Calculated properties

Task: estimate the LAK on r²SCAN geometries result for an In atom (bonded to 6 O; 2.59 Å from the defect) at interstitial H (charge +1; as a hydroxyl; nearest metals In at 2.6 Å, In at 2.6 Å, Zn at 2.7 Å, Zn at 2.8 Å and Zn at 3.0 Å) in a-InZnO (In:Zn = 2:1) (remark: such values missed their lab check, which had only other elements; a learned potential made the glass; includes a lasting rearrangement of the glass; the sign means little, as η is near 1).
Answer: ¹¹⁵In C_Q -155 MHz

Q: What does LAK on r²SCAN geometries give for an In atom (bonded to 6 O; 2.08 Å from the defect) at an O vacancy holding one H (charge +1; as H on metal; the missing O was bonded to 1 In, 1 Ga and 2 Zn; nearest metals Ga at 1.9 Å, Zn at 2.0 Å, In at 2.1 Å, Zn at 2.6 Å and Ga at 3.5 Å) in amorphous phase of InGaZnO4 (270 K/ps quench) (remark: such values missed their lab check, which had only other elements; a learned potential made the glass)?
A: The ¹¹⁵In C_Q is 268 MHz.

Q: What does DFT (r2SCAN) give for an In atom (bonded to 4 O; to 5 O without the defect; 2.52 Å from the defect) at an O vacancy (charge 0; the missing O was bonded to 3 In; nearest metals In at 1.9 Å, In at 2.5 Å, In at 2.5 Å, In at 3.1 Å and In at 3.3 Å) in a-InZnO (In:Zn = 5:1) (remark: such values missed their lab check, which had only other elements; a learned potential made the glass; it may ionize in a larger cell)?
A: The ¹¹⁵In C_Q is 621 MHz and the electric-field-gradient (EFG) asymmetry η is 0.45.

Task: estimate the r²SCAN with semicore states result for an In atom (bonded to 6 O at 2.06 to 2.57 Å) in amorphous In-Ga-Zn oxide (In:Ga:Zn = 4:2:3) (defect-free, quenched sample 5) (remark: such values missed their lab check, which had only other elements; a learned potential made the glass).
Answer: ¹¹⁵In C_Q -202 MHz

Q: What does LAK on r²SCAN geometries give for an In atom (bonded to 6 O; 3.59 Å from the defect) at an O vacancy holding one H (charge -1; as H on metal; the missing O was bonded to 4 In; nearest metals Ga at 1.6 Å, In at 2.2 Å, In at 2.3 Å, In at 2.6 Å and In at 3.7 Å) in a-InGaO (In:Ga = 3:1) (remark: such values missed their lab check, which had only other elements; a learned potential made the glass; it may ionize in a larger cell; metals trap two of the electrons, and in HSE06 such forms are almost never as stable as charge +1)?
A: The ¹¹⁵In C_Q is 267 MHz.

Q: What does DFT (r2SCAN) give for an In atom (bonded to 6 O; 3.90 Å from the defect) at an O vacancy holding one H (charge -1; as H on metal; the missing O was bonded to 1 In, 1 Ga and 2 Zn; nearest metals Ga at 1.5 Å, Zn at 1.9 Å, Zn at 2.6 Å, In at 2.7 Å and Ga at 3.6 Å) in amorphous phase of In-Ga-Zn-O with 1:3:2 cation stoichiometry (remark: such values missed their lab check, which had only other elements; a learned potential made the glass; it may ionize in a larger cell; metals trap two of the electrons, and in HSE06 such forms are almost never as stable as charge +1)?
A: The ¹¹⁵In C_Q is 252 MHz and the electric-field-gradient (EFG) asymmetry η is 0.77.

Task: estimate the LAK on r²SCAN geometries result for an In atom (bonded to 6 O; 2.88 Å from the defect) at interstitial H (charge +1; as a hydroxyl; nearest metals Zn at 2.3 Å, Zn at 2.5 Å, In at 2.6 Å, Zn at 2.9 Å and In at 2.9 Å) in a-InZnO (In:Zn = 1:1) (remark: such values missed their lab check, which had only other elements; a learned potential made the glass).
Answer: ¹¹⁵In C_Q -198 MHz

Q: What does r²SCAN with semicore states give for an In atom (bonded to 5 O at 2.08 to 2.17 Å) in amorphous In2O3 (defect-free, quenched sample 2) (remark: such values missed their lab check, which had only other elements; a learned potential made the glass)?
A: The ¹¹⁵In C_Q is 218 MHz.

Q: What does DFT (r2SCAN) give for an In atom (bonded to 4 O and 1 H; to 5 O without the defect; 1.99 Å from the defect) at an O vacancy holding one H (charge +1; as H on metal; the missing O was bonded to 3 In and 1 Zn; nearest metals In at 2.1 Å, In at 2.2 Å, Zn at 2.4 Å, In at 2.8 Å and In at 3.4 Å) in amorphous phase of In-Ga-Zn-O with 10:1:1 cation stoichiometry (remark: such values missed their lab check, which had only other elements; a learned potential made the glass)?
A: The ¹¹⁵In C_Q is 158 MHz and the electric-field-gradient (EFG) asymmetry η is 0.33.

Task: estimate the LAK on r²SCAN geometries result for an In atom (bonded to 5 O; to 6 O without the defect; 2.61 Å from the defect) at an O vacancy holding one H (charge +1; as H on metal; the missing O was bonded to 2 In and 2 Zn; nearest metals Zn at 1.8 Å, Zn at 2.3 Å, In at 2.5 Å, In at 2.6 Å and Zn at 2.8 Å) in a-InZnO (In:Zn = 1:3) (remark: such values missed their lab check, which had only other elements; a learned potential made the glass).
Answer: ¹¹⁵In C_Q 345 MHz

Q: What does HSE06 on r²SCAN geometries give for an In atom (bonded to 5 O; 3.79 Å from the defect) at interstitial H (charge +1; as a hydroxyl; nearest metals In at 2.5 Å, Ga at 2.7 Å, In at 2.7 Å, In at 2.9 Å and Ga at 2.9 Å) in amorphous In-Ga-Zn oxide (In:Ga:Zn = 2:1:2) (remark: such values missed their lab check, which had only other elements; a learned potential made the glass)?
A: The ¹¹⁵In C_Q is -168 MHz.

Task: estimate the LAK on r²SCAN geometries result for an In atom (bonded to 5 O; to 6 O without the defect; 2.45 Å from the defect) at an O vacancy (charge +2; the missing O was bonded to 2 In and 2 Ga; nearest metals Ga at 2.2 Å, In at 2.3 Å, In at 2.5 Å, Ga at 2.8 Å and Zn at 3.3 Å) in amorphous phase of In-Ga-Zn-O with 4:1:1 cation stoichiometry (remark: such values missed their lab check, which had only other elements; a learned potential made the glass; includes a lasting rearrangement of the glass).
Answer: ¹¹⁵In C_Q 231 MHz

Q: What does HSE06 on r²SCAN geometries give for an In atom (bonded to 6 O; 2.57 Å from the defect) at interstitial H (charge -1; as a hydroxyl; nearest metals Zn at 2.3 Å, In at 2.6 Å, In at 2.7 Å, In at 3.0 Å and In at 3.0 Å) in amorphous phase of In-Ga-Zn-O with 2:1:1 cation stoichiometry (remark: such values missed their lab check, which had only other elements; a learned potential made the glass; it may ionize in a larger cell; metals trap two of the electrons, and in HSE06 such forms are almost never as stable as charge +1)?
A: The ¹¹⁵In C_Q is 335 MHz.

Q: What does r²SCAN with semicore states give for an In atom (bonded to 5 O at 2.04 to 2.26 Å) in amorphous In-Ga-Zn oxide (In:Ga:Zn = 3:1:2) (defect-free, quenched sample 6) (remark: such values missed their lab check, which had only other elements; a learned potential made the glass)?
A: The ¹¹⁵In C_Q is 175 MHz.

Task: estimate the r²SCAN with semicore states result for an In atom (bonded to 5 O at 2.06 to 2.18 Å) in amorphous In-Ga-Zn oxide (In:Ga:Zn = 3:1:1) (defect-free, quenched sample 3) (remark: such values missed their lab check, which had only other elements; a learned potential made the glass).
Answer: ¹¹⁵In C_Q 288 MHz

Q: What does HSE06 on r²SCAN geometries give for an In atom (bonded to 4 O; 3.73 Å from the defect) at interstitial H (charge +1; as a hydroxyl; nearest metals Ga at 2.4 Å, In at 2.6 Å, In at 2.9 Å, Zn at 3.0 Å and Ga at 3.1 Å) in amorphous In-Ga-Zn oxide (In:Ga:Zn = 2:3:1) (remark: such values missed their lab check, which had only other elements; a learned potential made the glass; includes a lasting rearrangement of the glass)?
A: The ¹¹⁵In C_Q is -186 MHz.